First-principles data

Calculations on Na2LiBiMg2O6 in C2/m with r²SCAN yield an electrons per atom (filled shells, Bi 6s) of 1.0, a band centre from the valence band top (filled shells, Bi 6s) of -8.01 eV, an electrons per atom (filled shells, Bi 6p) of 1.2, a band centre from the valence band top (filled shells, Bi 6p) of -3.43 eV, an electrons per atom (filled shells, O 2p) of 5.2 and a band centre from the valence band top (filled shells, O 2p) of -1.36 eV. Calculations on La2YScO in P4/mmm with r²SCAN+rVV10 yield a plasma frequency of 3.84 eV, a rms Fermi velocity of 4.50 ×10⁵ m/s, a resistivity times mean free path of 15.8 ×10⁻¹⁶ Ω m², a lowest plasma frequency of 3.64 eV, a highest plasma frequency of 4.20 eV and a resistivity times mean free path along best axis of 14.8 ×10⁻¹⁶ Ω m². Calculations on BaCa3Ni2 in C2/m with r²SCAN+rVV10 yield a mean Bader charge (Ba) of 0.76 e, a mean Bader charge (Ca) of 0.82 e and a mean Bader charge (Ni) of -1.61 e. With r²SCAN+U+rVV10, we obtain for KSr2TiCl8 in P2/m a net magnetic moment of 0.1 μB/atom.